Computed values

Calculations on a Ga atom (with a share of the trapped electrons; neighbours O at 1.89, 1.89 and 1.99 Å; nearest metal Zn at 2.50 Å; 1.43 Å from the defect) at an O vacancy with one H 2.4 Å away (charge -1; as H on metal; the missing O was bonded to 2 Ga and 1 Zn; the metals nearest to the vacant site are Zn at 1.4 Å, Ga at 1.4 Å, Ga at 2.0 Å, Zn at 3.4 Å and Zn at 3.7 Å) in InGaZnO4 (amorphous, quench rate = 3 K/ps) with HSE06 ΔSCF on r2SCAN geometries (remark: not checked against measurements; a learned potential made the glass; it may ionize in a larger cell; metals trap two of the electrons, and in HSE06 such forms are almost never as stable as charge +1; without the cell's charged background, about 0.2 eV higher per unit of positive charge) yield an E_B(Ga 2p) − ⟨E_B(Ga 2p, defect-free film)⟩ of -0.89 eV. With DFT-r2SCAN, we obtain for F trapped at a vacancy of Mo in MoP (P-6m2) (F next to 2 Mo and 4 P) (remark: not checked against measurements) an E_b of interstitial F to the vacancy (no ZPE, E_b > 0 for attraction) of 1.97 eV and a vacancy trapping energy of interstitial fluorine with zero-point correction (positive when trapping is favorable) of 1.99 eV. With ωB97X-D3(BJ), we obtain for the transition structure for formation of TiH2I2 and SiH3I via gas-phase ligand exchange of TiHI3 with SiH4 (reaction path with spin multiplicity 1) a breaking Ti–I bond length of 2.71 Å, a Mayer bond order of the breaking Ti–I bond of 0.73, a breaking Si–H bond length of 1.64 Å, a Mayer bond order of the breaking Si–H bond of 0.49, a Ti···H separation in the nascent bond of 1.78 Å and a Mayer bond order (MBO) of the Ti–H bond being formed of 0.41. With DFT-r2SCAN, we obtain for molybdenum silicide (Mo5Si3) (I4/mcm) (W5Si3-type, uniaxial tension along [110], other stress components relaxed) (remark: past the first instability in r2SCAN) a ν_min of the Γ optical modes at 12.5% tensile strain, imaginary as negative of -1.28 THz and a ν_min of the Γ optical modes at 15% tensile strain, imaginary as negative of -2.71 THz. With r2SCAN ΔSCF on r2SCAN+rVV10 geometries, we obtain for a surface C atom (bonded to 3 H, and to N of the adsorbate; 2.1 Å above the adsorbate-free surface's top heavy atom) beside reacted SiMe3(NMe2) (split into C3H9Si (on O) and C3H9N (with CH3 from the slab, with no bond to the surface)) on (101) surface of α-cristobalite SiO2 with OCH3 at a coverage of 4.9 nm⁻² (θ = 0.61 nm⁻²) (remark: its lab check passed, but had no case like this; other products may be lower) a binding energy E_b of the carbon 1s level with respect to the vacuum level of the surface without adsorbates (calibrated to one measured line) of 290.34 eV. Calculations on an O vacancy holding two H (charge +1; as H2; the missing O was bonded to 2 Ga and 2 Zn; nearest metals Ga at 2.2 Å, Ga at 2.3 Å, Zn at 2.3 Å, Zn at 2.4 Å and Zn at 3.4 Å) in amorphous Ga-Zn-O with Ga:Zn = 2:1 with DFT-HSE06 (remark: not checked against measurements; a learned potential made the glass) yield an E_q − ½(E_(q−1) + E_(q+1)) (> 0: charge state q never stable) of 1.69 eV. Calculations on 6L WSe2 stacked AbA CaC AbA CaC AbA BcB (stacking listed bottom to top, anions in uppercase) with DFT (LDA) (remark: not checked against measurements) yield a VBM relative to the vacuum level above of -5.145 eV and a CBM energy referenced to the top-surface vacuum level of -4.193 eV. With DD-r2SCAN, we obtain for a vanadium-for-Ti substitution in anatase (TiO2) (total magnetization (μB): 1 for q = 0, 2 for q = -1) (remark: such barriers missed their lab check, and real ones can be far lower) a classical electron capture barrier at charge 0 from the configuration coordinate diagram of 0.00 eV and a ΔE_b for e⁻ capture (Marcus), initial charge state 0 of 0.00 eV. Calculations on the V_O–W_Hf center in hafnium zirconium oxide (HfZrO4) (Pc) (polar orthorhombic phase, Hf and Zr in alternate (001) planes, charge -2, on the O site with 2 Zr at 2.04 to 2.16 Å and 1 Hf at 2.13 Å, atom: O with 1 W at 2.04 Å, 1 Zr at 2.10 Å and 1 Hf at 2.13 Å, 2.0 Å from the defect) with PBEsol ΔSCF on r2SCAN geometries (remark: such values missed their lab check) yield an O 1s binding energy shift with respect to the corresponding site in the pristine bulk of -0.30 eV and an O 1s binding energy minus its site-averaged value in the defect-free lattice of -0.53 eV. Calculations on the H_i–Si_Al center in rhombohedral LaAlO3 (R-3c) (lowest-energy structure taken separately for each charge) with DFT-HSE06 (remark: rough, as the host's stress is far from linear; not checked against measurements) yield a lowest eigenvalue of the elastic dipole tensor in charge state 0 (positive for lattice expansion) of -8.2 eV, a second-largest principal component of the elastic dipole tensor for charge state 0 (positive if the defect expands the lattice) of 2.6 eV and a maximum eigenvalue of the elastic dipole tensor P_ij for q = 0 (positive = expansive) of 19.5 eV. With DFT-HSE06, we obtain for La on Al's site next to a vacancy of O in alpha-Al2O3 (R-3c) (charge -1, spin 1/2, about C1 symmetry, nucleus: O with 4 Al at 1.85 to 2.08 Å, 2.95 Å from the atom with the most spin) a smallest-magnitude principal value of the ¹⁷O hyperfine tensor of -27.1 MHz, an intermediate-magnitude principal value of the ¹⁷O hyperfine tensor of -27.3 MHz, a ¹⁷O A-tensor eigenvalue of largest magnitude of -38.6 MHz and an A_iso^core(¹⁷O) of 2.54 MHz. Calculations on a Si vacancy near the interface of Si3N4 on Si(001) (2.5 Å into the Si from interface 1, at a site bonded to 4 Si, Fermi level at the VBM of Si, against Si) with DFT-HSE06 (remark: one site in one model; includes a wider rearrangement of the stack; its rebonding leaves an atom further out short of a bond; not converged with the cell's size; not checked against measurements) yield an E^f (q = 0) of 3.06 eV and an E^f (q = -2) of 4.72 eV.